Computed values

With DFT-PBEsol, we obtain for Ag<sub>2</sub>In (Cm) (under biaxial strain of +2.4% in the (001) plane) a density of electronic states g(E) within roughly 0.2 eV on either side of the Fermi level of 0.250 states/eV per atom.
With LAK, we obtain for TaVCrC (P-3m1) a density of electronic states g(E) within roughly 0.2 eV on either side of the Fermi level of 0.547 states/eV per atom.